Calculated properties

Formula  System  Functional  Remark  H(298 K) − ΣH(free reactants, 298 K) [kJ mol⁻¹]
reactant adduct of the vapor-phase abstraction step MoO2Cl2 + CH3 → MoO2Cl + CH3Cl  multiplicity: doublet  PBE0-D3(BJ)//ωB97X-D3(BJ)  not checked against measurements  -8.7
product complex of the gas-phase reaction Hf(CH3O)(MeCp)2(CH3) + Si(NH2)4 → Hf(NHSi(NH2)3)(CH3O)(MeCp)(CH3) + MeCpH  singlet; second reactant: a molecular model of an amino group; surface modeled: silicon nitride; MeCpH: 1-methylcyclopentadiene  PBE0-D3(BJ)//ωB97X-D3(BJ)  not checked against measurements  3.8
intermediate of the gas-phase reaction Al(CH3CH(CH3)O)(CH3)2 + Si(OH)(OSiH3)3 → Al(CH3)2(OH) + Si(OSiH3)3(OCH(CH3)2)  singlet, with both the old and the new bonds; second reactant: a molecular model of a lone silanol; surface modeled: silica  PW6B95-D3(BJ)//ωB97X-D3(BJ)  not checked against measurements  -120.5
an intermediate of the gas-phase reaction HN(CH3)2 + Si(OCH3)(OSiH3)3 → CH3OH + Si(OSiH3)3(N(CH3)2)  singlet, whose only reacting bonds are the old H-N and the new Si-N; second reactant: a molecular model of a methoxy group; surface modeled: silica  r2SCAN-D4//ωB97X-D3(BJ)  not checked against measurements  66.6